Calculated properties

crystal; symmetry; theory; result
tetragonal ZnGaAlO₄; No. 82; MACE-MPA-0 (machine-learned potential); volume 12.9 Å³ per atom
tetragonal ZrPt₂Ni; No. 139; PET-OMat-S (machine-learned potential); bulk modulus 208 GPa